Calculated properties

| Formula | System | Method | Remark | Result |
|---|---|---|---|---|
| gaseous Nb(tBu)Cl4 | name: (tert-butyl)tetrachloroniobium | binary-encounter-Bethe (BEB) theory on Hartree-Fock orbitals with an ωB97M-V threshold | not checked against measurements | peak total electron-impact ionization cross section 25.9 Å²; electron energy at the peak of the ionization cross section 74 eV |
| gaseous CCl2Br2 | name: dibromodichloromethane | binary-encounter-Bethe (BEB) theory on Hartree-Fock orbitals with an ωB97M-V threshold | this method missed its lab check | peak total electron-impact ionization cross section 15.1 Å² |